DFT results

With hybrid DFT (HSE06), we obtain for the (100) surface of GeSiC2 in Ama2 (13.2 Å film) (remark: doubtful: it includes the strain energy of another functional's geometry) a γ_surf of -0.36 J m⁻².
Calculations on rock-salt ScSe in Fm-3m with DFT (r2SCAN) yield a density of states within about 0.2 eV of the Fermi energy of 0.608 states/eV per atom and a mean Fermi velocity ⟨vF⟩ of 6.612 10⁵ m/s.
Calculations on a Nb dopant on a Ta site (NbTa) (next to 8 Ta) in MoTa7 in C2/m (1 in every 28 substituted) with DFT (r2SCAN) yield an energy of substitution of 0.02 eV.
Calculations on the (11-20) surface of TaNb2WC4 in R3m (4.7 Å film) with rev-vdW-DF2 yield a density of states within about 0.2 eV of the Fermi energy of 0.583 states/eV per atom.
Calculations on a thin film exposing the (11-20) face of Rb3HCl2 (thickness ≈ 9 Å, indexed as {110} in the underlying cubic cell) with DFT-PBEsol yield a valence band maximum below the vacuum level of 3.79 eV.
Calculations on Co2RuTa in I4/mmm with hybrid DFT (HSE06) (remark: doubtful: it includes the strain energy of another functional's geometry) yield a ΔEf of 0.17 eV per atom.
Calculations on a Sr dopant on a Ba site (SrBa) in CuIrBa2O6 in I4/m (1 in every 6 substituted) with DFT (r2SCAN) (remark: not the ground state; doubtful: two programs disagree under PBEsol) yield a density of states within about 0.4 eV of the Fermi energy of 0.330 states/eV per atom, a spin polarization near the Fermi level of 51.13 %, a total spin magnetic moment of the cell of 11.74 μ_B and a largest on-site spin moment of 1.289 μ_B.
Calculations on the InV4C2As (11-20) surface in P-6m2 (film thickness 7.6 Å) with r2SCAN+SOC yield a work function of 4.12 eV.
Calculations on the (100) surface of MnFeSi2 in P21 (13.3 Å film) with DFT (r2SCAN) (remark: doubtful: it includes the strain energy of another functional's geometry) yield a γ_surf of 1.86 J m⁻².
Calculations on BaAg3Sb2 in C2/m with PET-OMAD-S (machine-learned potential) yield a GH of 17.38 GPa, a VRH Young's modulus of 47.05 GPa, a Poisson's ratio νH in the Hill approximation of 0.353, a polycrystalline longitudinal sound velocity of 3.130 km/s, a vt (polycrystal) of 1.490 km/s and an elastic Debye temperature θD of 170.9 K.
Calculations on the AgPd (11-20) surface in P-6m2 (film thickness 7.0 Å) with BLYP yield a density of states within about 0.2 eV of the Fermi energy of 0.589 states/eV per atom.
With DFT-PBEsol, we obtain for SrRbSb in P4/nmm a bulk modulus of 16 GPa.